At the DD-PBE0 level, substitutional Y on the vanadium site in ilmenite-type VCuO3 (No. 148) (1/8 substitution) shows a theoretical widest gap near the Fermi level of 0.485 eV, a theoretical gap between filled and empty levels of 0.000 eV, a net spin moment of the cell of 2 μB and a largest spin moment on one atom of 0.369 μB.